rutile SnO2 (P42/mnm), Mo on Sn's site, charge +2, no free-carrier scattering, 1e20 defects/cm³, averaged over directions
functional: r²SCAN + T-matrix and Boltzmann transport
remark: this method missed its lab check on dopants that give free carriers; the change in the bonds probably reaches beyond the atoms calculated
lattice thermal conductivity at 300 K with defect scattering from the mass difference only: 46.3 W/m·K

monoclinic HfO2, fluorine-on-oxygen substitution, threefold-coordinated O site, +1 charge state, free-carrier scattering neglected, defect concentration 1×10²⁰ cm⁻³, directionally averaged
functional: HSE06 (partly with r²SCAN force constants) + T-matrix and Boltzmann transport
remark: the same calculation in r2SCAN missed its lab check on dopants that give free carriers; the defect's scattering is probably a little low; the host's anharmonic force constants fit less well than usual
phonon thermal conductivity at 300 K with mean free paths limited to 20 nm by boundary scattering: 5.18 W/m·K
phonon thermal conductivity at 300 K with mean free paths limited to 100 nm by boundary scattering: 8.07 W/m·K
phonon thermal conductivity at 300 K with mean free paths limited to 1000 nm by boundary scattering: 11.2 W/m·K

α-Al2O3 (R-3c), nickel-on-aluminum substitution, isotropic average, defect density 1e20 cm-3, -1 charge state, 2 unpaired spins, electron-phonon scattering not included
functional: PBEsol (partly with r²SCAN force constants) + T-matrix and Boltzmann transport
remark: the same calculation in r2SCAN missed its lab check on dopants that give free carriers; leaves out scattering by the defect's spin or reorientation
lattice thermal conductivity at 300 K with defect scattering from the mass difference only: 33.3 W/m·K

cubic BAs (F-43m), Sb on B's site, charge +2, no free-carrier scattering, 1e20 defects/cm³
functional: PBEsol (partly with r²SCAN force constants) + T-matrix and Boltzmann transport
remark: the same calculation in r2SCAN missed its lab check on dopants that give free carriers; from a small supercell, whose images affect the defect strongly
phonon thermal conductivity at 300 K with mean free paths limited to 20 nm by boundary scattering: 18.0 W/m·K
phonon thermal conductivity at 300 K with mean free paths limited to 100 nm by boundary scattering: 46.5 W/m·K
phonon thermal conductivity at 300 K with mean free paths limited to 1000 nm by boundary scattering: 87.4 W/m·K

beta-Si3N4 (P63/m), phosphorus-on-silicon substitution, defect charge +1, conc. 1E20 cm-3, w/o free-carrier scattering, directional avg.
functional: r²SCAN + T-matrix and Boltzmann transport
remark: this method missed its lab check on dopants that give free carriers; the defect's scattering is probably a little low; this method makes the pure crystal's conductivity far too high
LTC at 300 K with the defect modelled solely by changes in interatomic force constants: 187 W/m·K

β-Ga2O3 (C2/m), scandium-on-gallium substitution, neutral defect on the octahedrally coordinated Ga site, orientation-averaged
functional: PBEsol (partly with r²SCAN force constants) + T-matrix and Boltzmann transport
remark: the same calculation in r2SCAN missed its lab check
lattice thermal conductivity κ_L (300 K, 1e17 defects/cm³): 17.0 W/m·K
lattice component of the thermal conductivity at 300 K with 1 × 10¹⁸ defects per cm³: 17.0 W/m·K
300 K lattice thermal conductivity at a defect density of 1E19 cm-3: 16.9 W/m·K
κ_latt(300 K) at a defect concentration of 1×10²⁰ cm⁻³: 16.5 W/m·K
κ_lat(300 K) at a defect concentration of 1×10²¹ cm⁻³: 13.6 W/m·K

4H-SiC, hydrogen at an interstitial site, 4H, q = +1, without phonon-carrier scattering, isotropic average
functional: r²SCAN + T-matrix and Boltzmann transport
remark: this method missed its lab check on dopants that give free carriers; the defect's scattering is probably a little low; rough, as an atom is too loosely held to be harmonic
lattice thermal conductivity κ_L (300 K, 1e17 defects/cm³): 426 W/m·K
lattice component of the thermal conductivity at 300 K with 1 × 10¹⁸ defects per cm³: 411 W/m·K
300 K lattice thermal conductivity at a defect density of 1E19 cm-3: 356 W/m·K
κ_latt(300 K) at a defect concentration of 1×10²⁰ cm⁻³: 237 W/m·K
κ_lat(300 K) at a defect concentration of 1×10²¹ cm⁻³: 108 W/m·K

diamond (C), substitutional gadolinium, defects of charge -1 at 1 × 10²⁰ cm⁻³, no scattering by free electrons or holes
functional: PBEsol (partly with r²SCAN force constants) + T-matrix and Boltzmann transport
remark: the same calculation in r2SCAN missed its lab check on dopants that give free carriers; from a small supercell, whose images affect the defect strongly
lattice thermal conductivity at 300 K with defect scattering from the mass difference only: 504 W/m·K
LTC at 300 K with the defect modelled solely by changes in interatomic force constants: 484 W/m·K

zinc blende InP, indium vacancies, defects of charge -3 at 1 × 10²⁰ cm⁻³, no scattering by free electrons or holes
functional: HSE06 (partly with r²SCAN force constants) + T-matrix and Boltzmann transport
remark: the same calculation in r2SCAN missed its lab check on dopants that give free carriers; the defect's scattering is probably a little low; the change in the bonds probably reaches beyond the atoms calculated; from a small supercell, whose images affect the defect strongly; a lower structure may have been missed; this charge state may not be the stable one
phonon thermal conductivity at 300 K with mean free paths limited to 20 nm by boundary scattering: 2.97 W/m·K
phonon thermal conductivity at 300 K with mean free paths limited to 100 nm by boundary scattering: 5.24 W/m·K
phonon thermal conductivity at 300 K with mean free paths limited to 1000 nm by boundary scattering: 8.82 W/m·K

wurtzite AlN, lead-on-aluminum substitution, defect charge -1, conc. 1E20 cm-3, w/o free-carrier scattering, directional avg.
functional: PBEsol (partly with r²SCAN force constants) + T-matrix and Boltzmann transport
remark: the same calculation in r2SCAN missed its lab check on dopants that give free carriers; the defect's scattering is probably a little low
LTC at 300 K with the defect modelled solely by changes in interatomic force constants: 126 W/m·K

wurtzite BeO (P63mc), magnesium-on-beryllium substitution, charge state -2, free-carrier scattering neglected, directionally averaged
functional: PBEsol (partly with r²SCAN force constants) + T-matrix and Boltzmann transport
remark: the same calculation in r2SCAN missed its lab check on dopants that give free carriers; the defect's scattering is probably a little low
lattice thermal conductivity κ_L (300 K, 1e17 defects/cm³): 369 W/m·K
lattice component of the thermal conductivity at 300 K with 1 × 10¹⁸ defects per cm³: 356 W/m·K
300 K lattice thermal conductivity at a defect density of 1E19 cm-3: 269 W/m·K
κ_latt(300 K) at a defect concentration of 1×10²⁰ cm⁻³: 97.5 W/m·K
κ_lat(300 K) at a defect concentration of 1×10²¹ cm⁻³: 23.0 W/m·K

hexagonal InN, gallium-on-indium substitution, charge state 0, orientational average
functional: PBEsol (partly with r²SCAN force constants) + T-matrix and Boltzmann transport
remark: the same calculation in r2SCAN missed its lab check; the host's gap nearly or wholly closes in this functional
lattice thermal conductivity κ_L (300 K, 1e17 defects/cm³): 112 W/m·K
lattice component of the thermal conductivity at 300 K with 1 × 10¹⁸ defects per cm³: 111 W/m·K
300 K lattice thermal conductivity at a defect density of 1E19 cm-3: 103 W/m·K
κ_latt(300 K) at a defect concentration of 1×10²⁰ cm⁻³: 72.9 W/m·K
κ_lat(300 K) at a defect concentration of 1×10²¹ cm⁻³: 34.3 W/m·K

zinc-blende GaP (F-43m), In on Ga's site, neutral
functional: PBEsol (partly with r²SCAN force constants) + T-matrix and Boltzmann transport
remark: the same calculation in r2SCAN missed its lab check
lattice thermal conductivity κ_L (300 K, 1e17 defects/cm³): 96.6 W/m·K
lattice component of the thermal conductivity at 300 K with 1 × 10¹⁸ defects per cm³: 94.0 W/m·K
300 K lattice thermal conductivity at a defect density of 1E19 cm-3: 78.7 W/m·K
κ_latt(300 K) at a defect concentration of 1×10²⁰ cm⁻³: 48.6 W/m·K
κ_lat(300 K) at a defect concentration of 1×10²¹ cm⁻³: 23.3 W/m·K

ZnInGaO4 (R3m), silicon-on-zinc substitution, ordered cell, q = +2, no phonon-electron scattering, n_def = 1e20 cm⁻³, isotropic average
functional: r²SCAN + T-matrix and Boltzmann transport
remark: this method missed its lab check on dopants that give free carriers; the defect's scattering is probably a little low; the real, disordered material conducts heat much less well
LTC at 300 K with the defect modelled solely by changes in interatomic force constants: 18.1 W/m·K

zincite (ZnO), molybdenum-on-zinc substitution, charge state +4, free-carrier scattering neglected, directionally averaged
functional: PBEsol (partly with r²SCAN force constants) + T-matrix and Boltzmann transport
remark: the same calculation in r2SCAN missed its lab check on dopants that give free carriers; the defect's scattering is probably a little low; the change in the bonds probably reaches beyond the atoms calculated; rough, as a distortion around the defect is nearly unstable
lattice thermal conductivity κ_L (300 K, 1e17 defects/cm³): 46.1 W/m·K
lattice component of the thermal conductivity at 300 K with 1 × 10¹⁸ defects per cm³: 43.8 W/m·K
300 K lattice thermal conductivity at a defect density of 1E19 cm-3: 34.1 W/m·K
κ_latt(300 K) at a defect concentration of 1×10²⁰ cm⁻³: 17.0 W/m·K
κ_lat(300 K) at a defect concentration of 1×10²¹ cm⁻³: 5.64 W/m·K

BN (F-43m), Ti on B's site, charge +1, no free-carrier scattering, 1e20 defects/cm³
functional: PBEsol (partly with r²SCAN force constants) + T-matrix and Boltzmann transport
remark: the same calculation in r2SCAN missed its lab check on dopants that give free carriers; the defect's scattering is probably a little low; from a small supercell, whose images affect the defect strongly
LTC at 300 K with the defect modelled solely by changes in interatomic force constants: 364 W/m·K

wurtzite GaN (P63mc), cobalt-on-gallium substitution, isotropic average, defect density 1e20 cm-3, -1 charge state, 3 unpaired spins, electron-phonon scattering not included
functional: HSE06 (partly with r²SCAN force constants) + T-matrix and Boltzmann transport
remark: the same calculation in r2SCAN missed its lab check on dopants that give free carriers; the defect's scattering is probably a little low; leaves out scattering by the defect's spin or reorientation
LTC at 300 K with the defect modelled solely by changes in interatomic force constants: 184 W/m·K

ZB InAs, magnesium-on-indium substitution, defects of charge -1 at 1 × 10²⁰ cm⁻³, no scattering by free electrons or holes
functional: PBEsol (partly with r²SCAN force constants) + T-matrix and Boltzmann transport
remark: the same calculation in r2SCAN missed its lab check on dopants that give free carriers; the change in the bonds probably reaches beyond the atoms calculated; the host's gap nearly or wholly closes in this functional
lattice thermal conductivity at 300 K with defect scattering from the mass difference only: 16.7 W/m·K

zinc-blende AlAs (F-43m), O on As's site, charge +1, O relaxed off the site, no free-carrier scattering, 1e20 defects/cm³
functional: r²SCAN + T-matrix and Boltzmann transport
remark: this method missed its lab check on dopants that give free carriers; the defect's scattering is probably a little low
phonon thermal conductivity at 300 K with mean free paths limited to 20 nm by boundary scattering: 6.29 W/m·K
phonon thermal conductivity at 300 K with mean free paths limited to 100 nm by boundary scattering: 12.2 W/m·K
phonon thermal conductivity at 300 K with mean free paths limited to 1000 nm by boundary scattering: 21.3 W/m·K

zinc blende BP (F-43m), magnesium-on-boron substitution, -1 charge state, excluding phonon scattering by free carriers
functional: HSE06 (partly with r²SCAN force constants) + T-matrix and Boltzmann transport
remark: the same calculation in r2SCAN missed its lab check on dopants that give free carriers
lattice thermal conductivity κ_L (300 K, 1e17 defects/cm³): 531 W/m·K
lattice component of the thermal conductivity at 300 K with 1 × 10¹⁸ defects per cm³: 500 W/m·K
300 K lattice thermal conductivity at a defect density of 1E19 cm-3: 371 W/m·K
κ_latt(300 K) at a defect concentration of 1×10²⁰ cm⁻³: 178 W/m·K
κ_lat(300 K) at a defect concentration of 1×10²¹ cm⁻³: 63.9 W/m·K

MgO (Fm-3m), Pt on Mg's site, charge +2, no free-carrier scattering, 1e20 defects/cm³
functional: r²SCAN + T-matrix and Boltzmann transport
remark: this method missed its lab check on dopants that give free carriers; the defect's scattering is probably a little low
LTC at 300 K with the defect modelled solely by changes in interatomic force constants: 48.2 W/m·K

zinc blende Ge0.5Si0.5 (F-43m), magnesium at an interstitial site, ordered approximant, net defect charge +2 e, 1×10²⁶ defects/m³, e-ph scattering omitted
functional: HSE06 (partly with r²SCAN force constants) + T-matrix and Boltzmann transport
remark: the same calculation in r2SCAN missed its lab check on dopants that give free carriers; the real, disordered material conducts heat much less well
lattice thermal conductivity at 300 K with defect scattering from force-constant changes only (defect mass neglected): 95.7 W/m·K

diamond cubic Si (Fd-3m), O on Si's site, neutral, O relaxed off the site, like an interstitial beside a vacancy
functional: PBEsol (partly with r²SCAN force constants) + T-matrix and Boltzmann transport
remark: the same calculation in r2SCAN missed its lab check; from a small supercell, whose images affect the defect strongly
lattice thermal conductivity κ_L (300 K, 1e17 defects/cm³): 129 W/m·K
lattice component of the thermal conductivity at 300 K with 1 × 10¹⁸ defects per cm³: 120 W/m·K
300 K lattice thermal conductivity at a defect density of 1E19 cm-3: 90.2 W/m·K
κ_latt(300 K) at a defect concentration of 1×10²⁰ cm⁻³: 40.7 W/m·K

zinc blende GaAs (F-43m), lead-on-gallium substitution, defects of charge +1 at 1 × 10²⁰ cm⁻³, no scattering by free electrons or holes
functional: HSE06 (partly with r²SCAN force constants) + T-matrix and Boltzmann transport
remark: the same calculation in r2SCAN missed its lab check on dopants that give free carriers; from a small supercell, whose images affect the defect strongly
lattice thermal conductivity at 300 K with defect scattering from the mass difference only: 26.5 W/m·K

zinc blende AlP, antimony-on-aluminum substitution, defect conc. 1E20/cm³, charge 0
functional: PBEsol (partly with r²SCAN force constants) + T-matrix and Boltzmann transport
remark: the same calculation in r2SCAN missed its lab check; from a small supercell, whose images affect the defect strongly; the force constants are rough
lattice thermal conductivity at 300 K with defect scattering from the mass difference only: 39.1 W/m·K
LTC at 300 K with the defect modelled solely by changes in interatomic force constants: 32.4 W/m·K

diamond-cubic Ge (Fd-3m), substitutional antimony, defects of charge +1 at 1 × 10²⁰ cm⁻³, no scattering by free electrons or holes
functional: PBEsol (partly with r²SCAN force constants) + T-matrix and Boltzmann transport
remark: the same calculation in r2SCAN missed its lab check on dopants that give free carriers; the host's gap nearly or wholly closes in this functional
lattice thermal conductivity at 300 K with defect scattering from the mass difference only: 44.1 W/m·K
LTC at 300 K with the defect modelled solely by changes in interatomic force constants: 47.6 W/m·K